DFT results

Formula & Space group & System & experiment & Theory & Remark & Result \\
\hline
Ni2CuAl4 & I4/mmm & - & - & r2SCAN meta-GGA & - & electron-phonon resistivity at 300 K 7.6 micro-ohm cm \\
LaAlTe2 & No. 6 & -1.2% [001] uniaxial strain & - & r2SCAN+SOC & - & strain energy Es 1.279 meV per atom; uniaxial stress (+ tensile, − compressive) -1.145 GPa \\
HgCd4SeTe4 & R3m & +1.5% biaxial strain in the (0001) plane & - & SevenNet-l3i5 (machine-learned potential) & - & mean atomic volume 35.8 Å^3/atom \\
CSe2 & No. 64 & under 1.5 GPa pressure & - & HISS & - & calculated direct band gap 2.832 eV \\
Sr3Be3Sb2AsH3 & No. 146 & - & - & r2SCAN meta-GGA & - & ω_max(Γ) of the simulation cell 1493 cm⁻¹; mixing energy relative to SrBeAsH and SrBeSbH in the P3m1 structure 6.993 meV per atom \\
LiCd2GaTe4 & No. 121 & under 6 GPa pressure & - & r2SCAN meta-GGA & - & unit-cell parameter a 6.182 angstrom; unit-cell parameter c 11.99 angstrom; crystallographic density Dx 5.882 g/cm^3; mean nearest-neighbour distance 2.608 angstrom; shortest Te–neighbor distance in the first coordination shell 2.562 angstrom; maximum first-shell bond length around tellurium 2.731 angstrom \\
Zr2AgGa & No. 123 & - & - & r2SCAN meta-GGA & - & crystallographic density Dx 7.819 g/cm^3; mean nearest-neighbour distance 2.945 angstrom; unit-cell parameter a 3.067 angstrom; unit-cell parameter c 8.130 angstrom; avg. NN distance at the Ga site (12 neighbors) 2.967 angstrom \\
ordered In0.75Al0.25P0.25As0.75 & No. 8 & - & - & PBE0 & - & calculated direct band gap 1.646 eV \\
PtTiNb2S8 & No. 156 & under biaxial strain of -1.2% in the (0001) plane & - & HSE06+D3(BJ) & - & mean atomic volume 17.6 Å^3/atom \\
In4N2PAs & No. 160 & - & - & r2SCAN meta-GGA & - & density of states within about 0.2 eV of the Fermi energy 0.102 states/eV per atom \\
ordered Mg0.2Cd0.4Zn0.4O & No. 160 & - & - & DFT (PBEsol) & - & E_f -1.48 eV/atom \\
YAg3P & No. 99 & - & - & WC & - & mean atomic volume 19.2 Å^3/atom \\
Sc5Al3N8 & R-3m & - & - & r2SCAN0 & - & mean atomic volume 10.1 Å^3/atom \\
ordered Cd0.2Hg0.4Zn0.4Te & No. 119 & - & - & LAK & doubtful: it includes the strain energy of another functional's geometry & E_f -0.35 eV/atom \\
Ca2Pd3Zn & No. 166 & - & - & HSE06 hybrid DFT & - & calculated bandgap 0.00 eV \\
ilmenite-type MnNiO3 & R-3 & - & saturation moment per atom = 0.088 μB (298 K, room temperature, not ground state) & r2SCAN+rVV10 & - & magnetization M 0.20 μ_B/atom \\